Computed values

| Crystal | Space group | Case | Functional | E_vac − E_VBM [eV] |
|---|---|---|---|---|
| hexagonal CrN2 (chromium dinitride) | P6_3/mmc | (10-12) surface, top layer CrN2, then CrN2, from the bulk band edges | DFT (r2SCAN) | 4.62 |